Simulation summary

HSE06 run on BiLaO3 in R3c finished: calculated density = 7.447 g/cm³, mean NN distance = 2.206 Å, unit cell dimension a = 6.341 Å, length of lattice vector c = 15.21 Å, mean nearest-neighbour (NN) distance of lanthanum for a coordination number of 6 = 2.440 Å
PBEsol run on MnNi3TeSe3 in R3m finished: calculated density = 6.477 g/cm³, mean NN distance = 2.300 Å, unit cell dimension a = 7.597 Å, length of lattice vector c = 9.163 Å, mean nearest-neighbour (NN) distance of selenium for a coordination number of 4 = 2.282 Å, mean nearest-neighbour (NN) distance of tellurium for a coordination number of 4 = 2.456 Å
PBEsol run on Cl6 Fe1 K2 Ni1 in No. 5 finished: calculated density = 2.567 g/cm³, mean NN distance = 2.387 Å, unit cell dimension b = 8.997 Å, length of lattice vector c = 4.991 Å, angle β between the conventional lattice vectors a and c = 92.90 degrees, mean nearest-neighbour (NN) distance of iron for a coordination number of 4 = 2.223 Å
r²SCAN run on Cu3S2Cl2 in I213 finished: calculated density = 3.787 g/cm³, mean NN distance = 2.211 Å, unit cell dimension a = 8.297 Å, mean nearest-neighbour (NN) distance of sulfur for a coordination number of 3 = 2.157 Å
rev-vdW-DF2 run on Al2 Ga1 In1 Se3 Te1 in No. 6 finished: calculated density = 4.550 g/cm³, mean NN distance = 2.531 Å, unit cell dimension a = 6.773 Å, unit cell dimension b = 3.909 Å, length of lattice vector c = 16.78 Å, angle β between the conventional lattice vectors a and c = 97.69 degrees
r²SCAN run on Y5Bi4Sb in Immm finished: calculated density = 7.453 g/cm³, mean NN distance = 3.139 Å, unit cell dimension a = 4.455 Å, unit cell dimension b = 6.299 Å, length of lattice vector c = 22.27 Å, mean nearest-neighbour (NN) distance of yttrium for a coordination number of 6 = 3.150 Å
r²SCAN run on NbW3Pt2Al6 in R3m finished: calculated density = 11.13 g/cm³, mean NN distance = 2.560 Å, unit cell dimension a = 5.108 Å, length of lattice vector c = 23.69 Å, mean nearest-neighbour (NN) distance of tungsten for a coordination number of 16 = 2.973 Å, mean nearest-neighbour (NN) distance of niobium for a coordination number of 16 = 2.987 Å
r²SCAN run on Si8Ge5CSn2 in Pm finished: calculated density = 4.117 g/cm³, mean NN distance = 2.318 Å, unit cell dimension a = 6.720 Å, unit cell dimension b = 3.906 Å, length of lattice vector c = 13.06 Å, angle β between the conventional lattice vectors a and c = 99.92 degrees